Calculated properties

CdSe (10-10) (P63mc) covered by LiI (100) (Fm-3m)
functional: r2SCAN+rVV10 with HSE06 band edges
VBM of LiI relative to CdSe: -0.521 eV
CBM of LiI relative to CdSe: 2.99 eV